Relaxed structures from a DFT study of CHOH adsorbed on Mo(110) precovered with 1.7 (CH3)3CN per nm²

They can include metastable forms and reference structures, such as a clean host or a free molecule. Learned potentials proposed many of the starting structures, and made any amorphous part.

A slab (C13H29Mo100N3O), relaxed in rev-vdW-DF2 with the first 50 atoms held:
146
Lattice="13.6343 0 0 -4.5448 12.8545 0 0 0 25" pbc="T T F"
Mo 0 0 6
Mo 2.727 0 6
Mo 5.454 0 6
Mo 8.181 0 6
Mo 10.907 0 6
Mo -0.909 2.571 6
Mo 1.818 2.571 6
Mo 4.545 2.571 6
Mo 7.272 2.571 6
Mo 9.998 2.571 6
Mo -1.818 5.142 6
Mo 0.909 5.142 6
Mo 3.636 5.142 6
Mo 6.363 5.142 6
Mo 9.089 5.142 6
Mo -2.727 7.713 6
Mo 0 7.713 6
Mo 2.727 7.713 6
Mo 5.454 7.713 6
Mo 8.181 7.713 6
Mo -3.636 10.284 6
Mo -0.909 10.284 6
Mo 1.818 10.284 6
Mo 4.545 10.284 6
Mo 7.272 10.284 6
Mo 0.909 1.286 8.226
Mo 3.636 1.286 8.226
Mo 6.363 1.286 8.226
Mo 9.089 1.286 8.226
Mo 11.816 1.286 8.226
Mo 0 3.856 8.226
Mo 2.727 3.856 8.226
Mo 5.454 3.856 8.226
Mo 8.181 3.856 8.226
Mo 10.907 3.856 8.226
Mo -0.909 6.427 8.226
Mo 1.818 6.427 8.226
Mo 4.545 6.427 8.226
Mo 7.272 6.427 8.226
Mo 9.999 6.427 8.226
Mo -1.818 8.998 8.226
Mo 0.909 8.998 8.226
Mo 3.636 8.998 8.226
Mo 6.363 8.998 8.226
Mo 9.089 8.998 8.226
Mo -2.727 11.569 8.226
Mo 0 11.569 8.226
Mo 2.727 11.569 8.226
Mo 5.454 11.569 8.226
Mo 8.181 11.569 8.226
Mo 0.922 5.13 10.405
Mo 9.083 5.143 10.446
Mo 6.366 5.154 10.418
Mo -3.616 10.292 10.419
Mo -0.905 10.286 10.449
Mo 4.57 10.286 10.426
Mo 3.64 12.85 10.447
Mo 6.364 12.839 10.43
Mo -1.832 12.853 10.425
Mo 5.447 0.001 10.466
Mo 1.82 2.569 10.48
Mo 4.554 2.568 10.476
Mo 7.272 2.574 10.467
Mo 10.005 2.561 10.467
Mo 12.717 2.569 10.477
Mo -1.81 5.143 10.465
Mo 3.639 5.141 10.486
Mo 0.006 7.706 10.468
Mo 2.725 7.723 10.473
Mo 5.448 7.711 10.461
Mo 8.175 7.723 10.464
Mo 10.899 7.725 10.467
Mo 1.828 10.283 10.466
Mo 7.29 10.272 10.477
Mo 9.081 12.853 10.472
Mo 1.006 1.228 12.608
Mo 6.414 1.257 12.646
Mo 9.096 1.285 12.584
Mo 2.637 3.905 12.623
Mo 8.191 3.855 12.577
Mo 4.588 6.339 12.607
Mo -0.898 6.427 12.573
Mo 7.269 6.41 12.612
Mo 10.045 6.397 12.586
Mo -1.819 9.001 12.603
Mo 3.627 8.985 12.634
Mo -2.709 11.55 12.582
Mo 0 11.561 12.579
Mo 2.732 11.57 12.575
Mo 5.457 11.594 12.561
Mo 8.186 11.582 12.587
Mo 3.649 1.294 12.657
Mo 11.838 1.293 12.66
Mo 5.461 3.849 12.65
Mo 0.009 3.86 12.656
Mo 10.877 3.881 12.652
Mo 1.802 6.405 12.654
Mo 0.875 9.017 12.66
Mo 6.302 9.002 12.653
Mo 9.122 8.993 12.685
N 5.057 2.216 13.934
N 12.232 2.93 13.939
N 2.255 8.041 13.924
C 7.791 8.096 14.097
H 7.919 7.132 14.668
O 6.8 8.882 14.878
H 7.199 9.768 15.023
H 3.782 6.298 15.278
C 5.015 2.282 15.426
C 12.255 2.886 15.433
H 3.393 3.738 15.407
C 2.371 7.953 15.412
H 11.544 0.822 15.549
H 0.357 1.569 15.483
H 5.907 4.276 15.525
H 4.56 7.908 15.454
H 4.528 0.166 15.649
H 2.856 2.037 15.554
H 10.246 2.047 15.599
H 7.088 2.941 15.616
H 0.752 3.311 15.577
H 10.832 4.528 15.644
H -1.096 5.042 15.633
H 1.247 6.089 15.554
H 3.14 9.986 15.61
H 6.276 0.517 15.671
H 0.242 7.558 15.694
H 1.366 9.861 15.745
C 3.707 7.288 15.772
C 11.271 1.819 15.934
C 0.037 2.54 15.905
C 3.627 2.758 15.867
C 6.082 3.264 15.93
C 5.288 0.884 15.997
C 11.847 4.259 15.983
C 1.212 7.113 15.966
C 2.316 9.367 16.005
H 3.786 7.125 16.858
H 11.28 1.778 17.035
H 0.076 2.467 17.003
H 3.577 2.873 16.961
H 6.058 3.323 17.03
H 5.271 0.91 17.098
H 11.854 4.248 17.084
H 1.276 7.047 17.064
H 2.402 9.326 17.102

A slab (C13H29Mo100N3O), relaxed in rev-vdW-DF2 with the first 50 atoms held:
146
Lattice="13.6343 0 0 -4.5448 12.8545 0 0 0 25" pbc="T T F"
Mo 0 0 6
Mo 2.727 0 6
Mo 5.454 0 6
Mo 8.181 0 6
Mo 10.907 0 6
Mo -0.909 2.571 6
Mo 1.818 2.571 6
Mo 4.545 2.571 6
Mo 7.272 2.571 6
Mo 9.998 2.571 6
Mo -1.818 5.142 6
Mo 0.909 5.142 6
Mo 3.636 5.142 6
Mo 6.363 5.142 6
Mo 9.089 5.142 6
Mo -2.727 7.713 6
Mo 0 7.713 6
Mo 2.727 7.713 6
Mo 5.454 7.713 6
Mo 8.181 7.713 6
Mo -3.636 10.284 6
Mo -0.909 10.284 6
Mo 1.818 10.284 6
Mo 4.545 10.284 6
Mo 7.272 10.284 6
Mo 0.909 1.286 8.226
Mo 3.636 1.286 8.226
Mo 6.363 1.286 8.226
Mo 9.089 1.286 8.226
Mo 11.816 1.286 8.226
Mo 0 3.856 8.226
Mo 2.727 3.856 8.226
Mo 5.454 3.856 8.226
Mo 8.181 3.856 8.226
Mo 10.907 3.856 8.226
Mo -0.909 6.427 8.226
Mo 1.818 6.427 8.226
Mo 4.545 6.427 8.226
Mo 7.272 6.427 8.226
Mo 9.999 6.427 8.226
Mo -1.818 8.998 8.226
Mo 0.909 8.998 8.226
Mo 3.636 8.998 8.226
Mo 6.363 8.998 8.226
Mo 9.089 8.998 8.226
Mo -2.727 11.569 8.226
Mo 0 11.569 8.226
Mo 2.727 11.569 8.226
Mo 5.454 11.569 8.226
Mo 8.181 11.569 8.226
Mo 0.02 0.01 10.428
Mo 5.452 0.015 10.426
Mo 7.254 2.563 10.423
Mo 2.728 7.718 10.437
Mo 5.452 7.689 10.433
Mo 10.89 7.727 10.398
Mo 2.737 -0.001 10.468
Mo 8.174 0.004 10.453
Mo 10.918 0.002 10.467
Mo 1.813 2.585 10.471
Mo 4.545 2.568 10.45
Mo 9.986 2.575 10.469
Mo 12.721 2.569 10.451
Mo 0.914 5.136 10.47
Mo 3.632 5.146 10.458
Mo 6.369 5.131 10.463
Mo 9.089 5.137 10.472
Mo 11.815 5.142 10.473
Mo -0.004 7.715 10.472
Mo 8.177 7.713 10.481
Mo -3.638 10.287 10.476
Mo -0.903 10.288 10.477
Mo 1.808 10.294 10.469
Mo 4.546 10.274 10.467
Mo 7.262 10.288 10.474
Mo 0.895 1.254 12.567
Mo 3.643 1.263 12.608
Mo 6.349 1.294 12.576
Mo 9.077 1.288 12.576
Mo 11.809 1.292 12.578
Mo 5.485 3.856 12.597
Mo 8.176 3.869 12.645
Mo 4.569 6.449 12.56
Mo -0.973 6.471 12.551
Mo 7.21 6.506 12.62
Mo 9.17 8.943 12.621
Mo 3.62 8.996 12.573
Mo -2.823 11.608 12.613
Mo 2.72 11.575 12.576
Mo 5.402 11.6 12.649
Mo 2.803 3.81 12.662
Mo 10.931 3.841 12.651
Mo -0.037 3.879 12.678
Mo 1.782 6.42 12.651
Mo 10 6.448 12.661
Mo -1.831 8.997 12.664
Mo 0.939 8.966 12.651
Mo 6.375 9.018 12.655
Mo -0.018 11.567 12.655
Mo 8.159 11.557 12.659
N 9.553 4.81 13.931
N -0.42 9.932 13.935
N 6.745 10.653 13.947
C 1.55 4.747 14.077
H 1.717 5.761 14.602
O 0.554 4.078 14.9
H 0.911 3.182 15.085
C 9.492 4.865 15.424
H 8.003 6.457 15.401
H 8.368 9.116 15.449
C -0.443 9.991 15.429
C 6.778 10.606 15.44
H 7.31 4.812 15.534
H 10.54 6.775 15.547
H -2.148 11.348 15.462
H 0.32 12.039 15.534
H 8.835 2.792 15.621
H 11.612 5.347 15.643
H -0.775 7.844 15.639
H 5.844 8.633 15.561
H -2.583 9.616 15.58
H 4.69 9.992 15.619
H 1.586 10.782 15.586
H 8.941 10.806 15.575
H 7.303 12.716 15.633
H 10.605 3.004 15.676
H 0.943 8.322 15.664
H 5.549 12.397 15.668
C 8.144 5.456 15.855
C 10.633 5.75 15.948
C 5.686 9.654 15.949
C 8.153 10.106 15.894
C -1.85 10.375 15.896
C 0.568 11.036 15.922
C 9.644 3.446 15.989
C -0.069 8.612 15.991
C 6.531 12.016 15.995
H 8.097 5.571 16.949
H 10.603 5.805 17.048
H 5.697 9.613 17.05
H 8.195 10.005 16.99
H -1.888 10.466 16.994
H 0.564 11.083 17.023
H 9.609 3.466 17.089
H -0.088 8.63 17.093
H 6.554 12.003 17.096

A slab (C13H29Mo100N3O), relaxed in rev-vdW-DF2 with the first 50 atoms held:
146
Lattice="13.6343 0 0 -4.5448 12.8545 0 0 0 25" pbc="T T F"
Mo 0 0 6
Mo 2.727 0 6
Mo 5.454 0 6
Mo 8.181 0 6
Mo 10.907 0 6
Mo -0.909 2.571 6
Mo 1.818 2.571 6
Mo 4.545 2.571 6
Mo 7.272 2.571 6
Mo 9.998 2.571 6
Mo -1.818 5.142 6
Mo 0.909 5.142 6
Mo 3.636 5.142 6
Mo 6.363 5.142 6
Mo 9.089 5.142 6
Mo -2.727 7.713 6
Mo 0 7.713 6
Mo 2.727 7.713 6
Mo 5.454 7.713 6
Mo 8.181 7.713 6
Mo -3.636 10.284 6
Mo -0.909 10.284 6
Mo 1.818 10.284 6
Mo 4.545 10.284 6
Mo 7.272 10.284 6
Mo 0.909 1.286 8.226
Mo 3.636 1.286 8.226
Mo 6.363 1.286 8.226
Mo 9.089 1.286 8.226
Mo 11.816 1.286 8.226
Mo 0 3.856 8.226
Mo 2.727 3.856 8.226
Mo 5.454 3.856 8.226
Mo 8.181 3.856 8.226
Mo 10.907 3.856 8.226
Mo -0.909 6.427 8.226
Mo 1.818 6.427 8.226
Mo 4.545 6.427 8.226
Mo 7.272 6.427 8.226
Mo 9.999 6.427 8.226
Mo -1.818 8.998 8.226
Mo 0.909 8.998 8.226
Mo 3.636 8.998 8.226
Mo 6.363 8.998 8.226
Mo 9.089 8.998 8.226
Mo -2.727 11.569 8.226
Mo 0 11.569 8.226
Mo 2.727 11.569 8.226
Mo 5.454 11.569 8.226
Mo 8.181 11.569 8.226
Mo 12.702 2.544 10.408
Mo 4.545 2.566 10.412
Mo 9.994 2.594 10.43
Mo 0.911 5.144 10.443
Mo 2.745 7.743 10.416
Mo 8.202 7.717 10.425
Mo 1.794 10.28 10.43
Mo 10.003 10.264 10.427
Mo 5.45 0.001 10.482
Mo 1.818 2.569 10.479
Mo 7.268 2.573 10.484
Mo -1.808 5.139 10.471
Mo 3.635 5.137 10.473
Mo 6.358 5.146 10.472
Mo 9.086 5.149 10.469
Mo -2.712 7.702 10.47
Mo 0.006 7.705 10.467
Mo 5.47 7.709 10.465
Mo -0.918 10.284 10.471
Mo 4.539 10.29 10.467
Mo 7.28 10.277 10.452
Mo -4.537 12.84 10.466
Mo -1.827 12.852 10.476
Mo 3.639 12.852 10.477
Mo 6.352 12.852 10.464
Mo 0.868 1.301 12.64
Mo 6.268 1.347 12.62
Mo 11.833 1.299 12.562
Mo -0.023 3.849 12.619
Mo 8.242 3.78 12.619
Mo 10.899 3.845 12.592
Mo 2.715 3.859 12.619
Mo 1.858 6.422 12.623
Mo 4.517 6.45 12.645
Mo 7.275 6.413 12.646
Mo 9.988 6.422 12.598
Mo -1.819 9.006 12.599
Mo 0.919 9.007 12.583
Mo 3.638 8.99 12.56
Mo 6.376 8.994 12.575
Mo 9.101 8.987 12.574
Mo 0.089 11.532 12.608
Mo 5.508 11.537 12.647
Mo 8.184 11.56 12.575
Mo 3.628 1.307 12.667
Mo 9.074 1.271 12.654
Mo 5.426 3.843 12.658
Mo -0.935 6.413 12.667
Mo -2.712 11.561 12.653
Mo 2.741 11.587 12.656
N 2.24 0.333 13.933
N 5.894 5.478 13.926
N 4.161 12.483 13.94
C 0.892 5.127 14.059
H 0.657 6.398 14.107
H 7.434 3.79 15.349
C 2.274 0.238 15.424
H 6.998 1.075 15.446
O 1.042 4.883 15.42
C 5.969 5.403 15.418
H -0.521 11.796 15.419
C 4.131 12.539 15.432
H 9.484 1.713 15.533
H 4.894 3.508 15.529
H 8.154 5.423 15.508
H -2.957 11.015 15.487
H 10.721 0.43 15.603
H 4.401 0.684 15.568
H 0.559 4.06 15.63
H 6.662 7.463 15.629
H 3.739 10.402 15.648
H -4.269 12.224 15.577
H 1.985 12.206 15.576
H 0.826 1.832 15.699
H 2.527 2.389 15.685
H 3.843 4.948 15.659
H 4.889 7.277 15.708
H 5.471 10.829 15.657
C 7.314 4.784 15.823
C 7.275 0.099 15.891
C 9.707 0.708 15.93
C 4.821 4.529 15.943
C -3.24 12 15.899
C -0.849 12.75 15.875
C 1.854 1.587 16.022
C 5.848 6.818 16
C 4.47 11.151 15.993
H 7.37 4.646 16.914
H 7.232 0.198 16.987
H 9.692 0.761 17.03
H 4.865 4.458 17.042
H -3.224 11.926 16.998
H -0.798 12.637 16.97
H 1.874 1.543 17.122
H 5.9 6.784 17.1
H 4.462 11.17 17.094

A slab (C13H29Mo100N3O), relaxed in rev-vdW-DF2 with the first 50 atoms held:
146
Lattice="13.6343 0 0 -4.5448 12.8545 0 0 0 25" pbc="T T F"
Mo 0 0 6
Mo 2.727 0 6
Mo 5.454 0 6
Mo 8.181 0 6
Mo 10.907 0 6
Mo -0.909 2.571 6
Mo 1.818 2.571 6
Mo 4.545 2.571 6
Mo 7.272 2.571 6
Mo 9.998 2.571 6
Mo -1.818 5.142 6
Mo 0.909 5.142 6
Mo 3.636 5.142 6
Mo 6.363 5.142 6
Mo 9.089 5.142 6
Mo -2.727 7.713 6
Mo 0 7.713 6
Mo 2.727 7.713 6
Mo 5.454 7.713 6
Mo 8.181 7.713 6
Mo -3.636 10.284 6
Mo -0.909 10.284 6
Mo 1.818 10.284 6
Mo 4.545 10.284 6
Mo 7.272 10.284 6
Mo 0.909 1.286 8.226
Mo 3.636 1.286 8.226
Mo 6.363 1.286 8.226
Mo 9.089 1.286 8.226
Mo 11.816 1.286 8.226
Mo 0 3.856 8.226
Mo 2.727 3.856 8.226
Mo 5.454 3.856 8.226
Mo 8.181 3.856 8.226
Mo 10.907 3.856 8.226
Mo -0.909 6.427 8.226
Mo 1.818 6.427 8.226
Mo 4.545 6.427 8.226
Mo 7.272 6.427 8.226
Mo 9.999 6.427 8.226
Mo -1.818 8.998 8.226
Mo 0.909 8.998 8.226
Mo 3.636 8.998 8.226
Mo 6.363 8.998 8.226
Mo 9.089 8.998 8.226
Mo -2.727 11.569 8.226
Mo 0 11.569 8.226
Mo 2.727 11.569 8.226
Mo 5.454 11.569 8.226
Mo 8.181 11.569 8.226
Mo 0.02 0.01 10.428
Mo 5.451 0.015 10.426
Mo 4.545 2.568 10.45
Mo 7.254 2.562 10.423
Mo 2.728 7.718 10.437
Mo 5.452 7.689 10.433
Mo 10.891 7.727 10.397
Mo 2.736 -0.001 10.468
Mo 8.174 0.004 10.453
Mo 10.918 0.002 10.468
Mo 1.813 2.585 10.471
Mo 9.986 2.575 10.469
Mo 12.72 2.57 10.451
Mo 0.913 5.136 10.47
Mo 3.632 5.146 10.458
Mo 6.369 5.131 10.464
Mo 9.089 5.137 10.471
Mo 11.814 5.142 10.473
Mo -0.004 7.715 10.472
Mo 8.177 7.713 10.48
Mo -3.638 10.288 10.475
Mo -0.903 10.288 10.477
Mo 1.808 10.294 10.469
Mo 4.546 10.274 10.467
Mo 7.262 10.288 10.474
Mo 0.894 1.254 12.568
Mo 3.642 1.263 12.608
Mo 6.349 1.294 12.575
Mo 9.078 1.288 12.576
Mo 11.809 1.292 12.579
Mo 5.485 3.856 12.597
Mo 8.175 3.868 12.644
Mo 4.568 6.449 12.559
Mo -0.974 6.471 12.551
Mo 7.21 6.506 12.621
Mo 9.17 8.944 12.619
Mo 3.62 8.996 12.572
Mo -2.823 11.609 12.612
Mo 2.72 11.575 12.576
Mo 5.402 11.599 12.65
Mo 2.803 3.81 12.662
Mo 10.928 3.842 12.653
Mo -0.038 3.88 12.677
Mo 1.782 6.42 12.651
Mo 10.001 6.449 12.659
Mo -1.83 8.998 12.664
Mo 0.939 8.965 12.651
Mo 6.375 9.016 12.655
Mo -0.018 11.567 12.657
Mo 8.158 11.558 12.66
N 9.547 4.815 13.931
N -0.42 9.931 13.936
N 6.746 10.65 13.947
C 1.55 4.747 14.076
H 1.716 5.761 14.601
O 0.554 4.076 14.899
H 0.912 3.18 15.083
C 9.477 4.878 15.423
H 8.056 6.53 15.382
C -0.441 9.989 15.43
C 6.777 10.598 15.439
H 7.293 4.915 15.517
H 5.943 8.58 15.548
H 8.439 9.187 15.451
H -2.179 11.302 15.472
H 0.267 12.056 15.532
H 8.731 2.835 15.622
H 10.6 6.744 15.55
H -0.715 7.833 15.642
H -2.572 9.56 15.581
H 4.723 9.88 15.614
H 1.567 10.833 15.585
H 8.929 10.903 15.579
H 7.197 12.73 15.647
H 10.507 2.972 15.69
H 11.614 5.276 15.651
H 0.99 8.357 15.657
H 5.461 12.325 15.665
C 8.151 5.527 15.841
C 5.734 9.59 15.942
C 8.175 10.166 15.895
C -1.856 10.335 15.901
C 0.543 11.06 15.921
C 9.564 3.456 15.994
C 10.649 5.717 15.952
C -0.028 8.62 15.99
C 6.458 11.991 15.998
H 8.099 5.648 16.934
H 5.748 9.542 17.042
H 8.219 10.066 16.992
H -1.895 10.419 16.999
H 0.537 11.108 17.022
H 9.52 3.482 17.094
H 10.616 5.773 17.051
H -0.039 8.639 17.091
H 6.471 11.974 17.099
